{"formula": "polar orthorhombic (Pca21) HfO2 with Mo on 6.25% of the cation sites and compensating vacancies on 3.12% of the cation sites", "case": "stress-free, one quasi-random Hf29Mo2O64 cell", "xc": "r2SCAN", "remark": "not checked against measurements", "B_VRH [GPa]": 162, "G_VRH [GPa]": 99}
{"formula": "one added water molecule (whole or as two hydroxyls) in amorphous In-Ga-Zn oxide (In:Ga:Zn = 10:1:1)", "case": "at a site beside a void where it rests at charge 0 as two hydroxyls, with O bonded to In at 2.24 Å, In at 2.24 Å, In at 2.25 Å, and O bonded to Zn at 1.95 Å, In at 2.15 Å", "xc": "HSE06", "remark": "a learned potential made the glass; not checked against measurements, and a related check on crystals missed; one site in one model", "reaction energy for dissociation of the molecule into two hydroxyls [eV]": -0.32}
{"formula": "gaseous InMe(PH3)", "case": "name: methyl(phosphine)indium", "xc": "binary-encounter-Bethe (BEB) theory on Hartree-Fock orbitals with an ωB97M-V threshold", "remark": "not checked against measurements", "maximum total electron ionization cross section σ_max [Å²]": 12.8, "E(σ_max) for electron-impact ionization [eV]": 64}
{"formula": "ion-pair production in the gas phase (e + CF₂BrI → CF₂I⁺ + Br⁻ + e)", "xc": "PBE0-D3(BJ)//ωB97X-D3(BJ)", "remark": "not checked against measurements", "thermodynamic energy threshold E_thr at 0 K [eV]": 7.50}
{"formula": "the gas-phase dissociative ionization e⁻ + MoCpCl(CO) → MoCpCl⁺ + CO + 2 e⁻", "xc": "B2GP-PLYP-D3(BJ)//ωB97X-D3(BJ)", "remark": "not checked against measurements", "thermodynamic energy threshold E_thr at 0 K [eV]": 8.05}
{"formula": "amorphous phase of In-Ga-Zn-O with 1:3:6 cation stoichiometry", "case": "O atom (bonded to 1 Ga and 3 Zn at 1.88 to 2.19 Å), defect-free quenched configuration #3", "xc": "r2SCAN", "remark": "such values missed their lab check; a learned potential made the glass", "¹⁷O QCC (C_Q) [MHz]": 2.51, "quadrupolar asymmetry parameter ηQ": 0.79}
{"formula": "Si(001)-supported HfO₂/SiO₂ containing La dopants", "case": "O atom (bonded to 2 Si at 1.65 to 1.66 Å with an angle of 140°; 1.7 Å from the defect's centre; at the Si/SiO2 interface at the channel's lower face) at a Si dangling bond (backed by two Si and one O) (charge 0; spin moment 1 μB; 0.4 Å into the Si from the Si/SiO2 interface at the channel's lower face) in a stack", "xc": "PBEsol ΔSCF on HSE06 geometries", "remark": "atoms' shifts narrowly missed their lab check; one small model of the interface; the mean of any spin-split line", "O 1s CLS vs. the average BE in the interior of the defect-free a-SiO₂ layer atop the channel [eV]": -1.27}
{"formula": "isolated neutral B–Se diatomic system", "case": "lowest electronic state identified", "xc": "scalar-relativistic r2SCAN", "energy of the next electron configuration found above the lowest at 0.15 Å separation [eV]": 0.94, "energy of the next electron configuration found above the lowest at 0.2 Å separation [eV]": 0.56, "energy of the next electron configuration found above the lowest at 0.25 Å separation [eV]": 0.34, "energy of the next electron configuration found above the lowest at 0.3 Å separation [eV]": 0.23, "energy of the next electron configuration found above the lowest at 0.35 Å separation [eV]": 0.40, "energy of the next electron configuration found above the lowest at 0.4 Å separation [eV]": 0.61}
{"formula": "alpha-quartz silica", "case": "germanium atom occupying a silicon lattice site, -1 charge state, S = 1/2, symmetry close to C1", "xc": "DD-PBE0 on HSE06 geometries", "remark": "a lower, rearranged state exists", "total germanium spin population [electrons]": 0.47, "total oxygen spin population [electrons]": 0.52, "total silicon spin population [electrons]": 0.01}
{"formula": "In dangling bond (backed by two As and one O) with added F near the interface of HfO2 on In-terminated InAs(001)", "case": "0.2 Å into InAs from interface 1 (cation-terminated top (001) face of InAs, in contact with HfO₂)", "xc": "HISS", "remark": "one site in one model; the site was built around H, so may be tight; a lower structure may be missing; the passivant also bonds to other atoms; not checked against measurements", "binding energy of F relative to a free F atom (positive if bound), charge state 0 before and after binding [eV]": 5.09, "binding energy relative to an isolated F atom (positive if bound) with the Fermi level at the valence band maximum of InAs [eV]": 3.89, "fluorine binding energy referenced to the isolated atom (Fermi energy at the center of the InAs bandgap, positive if favorable) [eV]": 4.17, "F binding energy Eb (free-atom reference, positive if bound, EF at the InAs CBM) [eV]": 4.44}
{"formula": "gaseous InMe2(hmds)", "case": "hmds: bis(trimethylsilyl)amido", "xc": "PBE0-D3(BJ)", "In-C internuclear separation (center-ligand) [Å]": 2.150, "In-N internuclear separation (center-ligand) [Å]": 2.087, "IAO charge on the central In [e]": 1.04, "net Bader charge on the In center [e]": 1.37}
{"formula": "bare W(110) surface", "case": "reaction Hthd → thd* + H* (by O-H scission; Hthd = 2,2,6,6-tetramethyl-3,5-heptanedione (enol)), 1.48 nm² supercell, gas pressure 10 Pa", "xc": "transition-state theory on r2SCAN+rVV10", "remark": "this method missed its lab check on sticking probabilities; with estimated vibrations", "log10 of the prefactor of the reaction from the adsorbed state in s⁻¹ at 250 °C": 12.9, "log10 of the surface reaction rate constant relative to the adsorbed state, k in s⁻¹, T = 250 °C": 4.9}
{"formula": "gaseous VCl3(NHMe)⁻", "case": "triplet, anion of: trichloro(methylamido)vanadium", "xc": "ωB97M-V//ωB97X-D3(BJ)", "remark": "the singlet is spin-contaminated, so the true gap is probably about twice this", "Eel(S = 0) − Eel(S = 1) [eV]": 0.52}
{"formula": "wurtzite AlN", "sg": "P63mc", "case": "N on Al's site, charge -3, spin 1/2, about C1 symmetry, nucleus: Al with 4 N at 1.83 to 1.90 Å, 3.64 Å from the atom with the most spin", "xc": "r2SCAN on HSE06 geometries", "remark": "the isotropic part lacks core polarization", "isotropic ²⁷Al HFCC [MHz]": 5.52, "²⁷Al dipolar hyperfine coupling b (A∥ = a_iso + 2b) [MHz]": 0.51}
{"formula": "the gas-phase dissociation Mg(OH)(OiPr)⁺ → Mg(OiPr) + OH⁺", "xc": "ωB97M-V//ωB97X-D3(BJ)", "remark": "not checked against measurements", "ΔE of dissociation at 0 K [eV]": 8.75}
{"formula": "aqueous conversion of [Mn(C2H3O2)(H2O)4]⁺ (distorted octahedral, sextet, ligand bound by 2 carboxyl O) to [Mn(C2H3O2)(H2O)5]⁺ (octahedral, sextet, ligand bound by 1 carboxyl O)", "case": "balanced by liquid water; ligand, in any protonation state: acetate", "xc": "ωB97M-V/SMD//B3LYP-D4 with no outer waters", "remark": "not checked against measurements", "standard free energy change ΔG° at 25 °C [kJ mol⁻¹]": 2.9}